Simulation summary

We ran r2SCAN meta-GGA on BaPbMgO2Br2 in Cm (remark: without LO-TO splitting) and found that its highest-frequency Γ mode without LO–TO splitting is 584 cm⁻¹.

We ran MACE-MPA-0 (machine-learned potential) on KBeAs in P-6m2 and found that its shear modulus (VRH average) is 27.87 GPa, its Hill Young's modulus EH is 68.55 GPa, its single-crystal elastic constant C11 is 118.6 GPa, its single-crystal elastic constant C12 is 31.23 GPa, its single-crystal elastic constant C13 is 14.01 GPa and its single-crystal elastic constant C33 is 55.81 GPa.

When sodium hydrogen selenide in R3m is calculated with MACE-MPA-0 (machine-learned potential), the E_f is -0.63 eV atom⁻¹. In the lab, NaHSe (phase not stated) shows a formation enthalpy of -27.8 kcal/mol (298 K).

When HfZrCo2As2 in P-4m2 is calculated with PBEsol+U, the Debye temperature from elastic constants is 413.7 K.

We ran r2SCAN meta-GGA on CdBeSSe in P3m1 and found that its ρ is 4.566 g/cc, its mean nearest-neighbour distance is 2.283 Å, its unit-cell parameter a is 3.869 Å, its unit-cell parameter c is 19.56 Å and its avg. NN distance at the Be site (4 neighbors) is 2.289 Å.

We ran r2SCAN meta-GGA on scheelite-type HfSiO4 in I41/a (+2.4% biaxial strain in the (110) plane, other dimensions held) and found that its calculated energy band gap is 5.25 eV. Experimentally, unstrained HfSiO4 (amorphous) has a band gap of 6.0 eV.

When AgNi2AlO4 in I-42m (in the AgZn2AlO4 lattice) is calculated with PET-OMat-S (machine-learned potential) (remark: without LO-TO splitting), the highest-frequency Γ mode without LO–TO splitting is 694 cm⁻¹.

When 2H-TaSe2 in P63/mmc is calculated with HSE06+D3(BJ), the lowest optical phonon frequency at Γ (imaginary shown as negative) is 22.65 cm⁻¹.

When AgCdInSe3 in Cm is calculated with DFT (PBEsol), the average volume per atom is 27.6 Å^3/atom.

We ran revTPSS on HgZn3O4 in P-4m2 and found that its calculated energy band gap is 0.00 eV.

We ran PET-MAD-S 1.6+D3(BJ) (machine-learned potential) on beryllium selenide in P-3m1 and found that its average volume per atom is 18.1 Å^3/atom.

We ran DFT (PBEsol) on Ba2Zn4AlGaIn2 in Amm2 and found that its average volume per atom is 23.2 Å^3/atom.